Calculated properties

At the LDA level, PbFCl-type CeOCl [P4/nmm] shows a net magnetization of 0.33 μB/atom. According to vdW-DF-cx, the (11-20) surface of Rh2Co3Ni [P3m1] (5.1 Å film) has a net magnetization of 1.19 μB/atom. At the LDA level, monoclinic CoMnS₃ [P2₁/m] shows a net magnetization of 0.48 μB/atom. At the r²SCAN+D3(BJ) level, monoclinic Ti₂VSe₆ [C2/m] shows a net magnetization of 0.15 μB/atom. According to PBEsol, a (001) film of YMnGe (approximately 14 Å thick, indexed in the ordered unit cell, with Ga on the outermost Y sites) has a net magnetization of 0.69 μB/atom. According to LDA, a (101) film of FeAu₄ (≈8-Å-thick layer, film plane {551} in the underlying cubic frame) has a net magnetization of 0.62 μB/atom. At the r²SCAN+rVV10 level, a (100) slab of tetragonal La₃Fe₂B₂N₃ [I4/mmm] (7.3 Å thin film) shows a net magnetization of 0.40 μB/atom. At the PBEsol level, the (100) surface of Rb2NaMnF6 [I4/mmm] (8.8 Å film) shows a net magnetization of 0.40 μB/atom. At the LDA level, a (110) slab of tetragonal Ni₄Zn [I4/m] (11.7 Å thin film) shows a net magnetization of 0.27 μB/atom. According to AM05, monoclinic Fe₂Co₃Pt₂ [C2/m] has a net magnetization of 1.59 μB/atom. According to vdW-DF2, orthorhombic MnCuPt₈Pd₆ [Cmmm] has a net magnetization of 0.28 μB/atom. According to LDA, the (110) surface of Co2Pt2NiAl [P4mm] (3.8 Å film) has a net magnetization of 0.67 μB/atom.